Simulation summary

Q: What does r2SCAN give for an unsupported Ø 0.81 nm nanowire with [010] axial orientation, made of Ni2Si in Pnma, orthorhombic (18-atom Ni12Si6 repeat unit) (remark: partly reconstructed from the ideal cut)?
A: The average relaxation-induced bond strain with respect to the ideal as-cut geometry is -1.4 % and the maximum internuclear distance across the wire is 7.2 Å.

Task: estimate the r2SCAN+rVV10 with HSE06 band edges result for a carbon atom occupying a selenium lattice site (CSe) in cristobalite-like GeSe2 in I-42d, tetragonal (at the chemical-potential limit giving the lowest formation energy, Δμ(C) = 0 eV, Δμ(Se) = -0.42 eV (elemental references)) (remark: not checked against measurements).
Answer: ΔE_f(q = +2) with the Fermi energy at the VBM 3.35 eV and ΔE_f(q = +1) with the Fermi energy at the VBM 3.50 eV

Q: What does r2SCAN+rVV10 give for AlN in the flat-layer P6_3/mmc-type hexagonal structure (planarity imposed), with Li on 2.08% and Ti on 4.17% of cation sites (σ = 0, single SQS configuration, Al45Ti2LiN48)?
A: The V/N_cation is 19.53 Å³ and the ratio of lattice constants c/a is 1.256.

Task: estimate the PBEsol ΔSCF on r2SCAN+rVV10 geometries result for a Si atom (in CH5O3Si; bonded to H, O and C, and to O of the surface) of the adsorbed product of the step O-SiH2Me* + O3 → O-SiHMe(OOOH)* (earlier: SiH3Me binds at O-H and loses H as H2) on α-cristobalite SiO2(101) with 4.9 single silanols per nm² (coverage 0.61 per nm²) (remark: not checked against measurements; the product may have lower forms).
Answer: core-level Si 2p3/2 binding-energy shift (relative to Si bonded to 3 H and C in gaseous SiH3Me) 0.65 eV